Σ7(321)[-111] symmetric tilt GB of CsCl-type RuAl with Ru replacing Al, solute coverage of 1.0 nm⁻² by r²SCAN + Landauer transport (remark: this method missed its lab check on pure metals' clean boundaries; may not be converged) -> segregation-induced change in GB specific resistance 0.010 fΩ m², RA 1.12 fΩ m², average probability of electron reflection 60.6 %, G/A (Landauer) 0.5388 ×10¹⁵ S/m²
gas-phase dissociative electron attachment e⁻ + Hf(OMe)3 → Hf(OMe)2 + OCH3⁻ by CCSD(T)//ωB97X-D3(BJ) (remark: not checked against measurements) -> thermodynamic threshold energy at 0 K 3.27 eV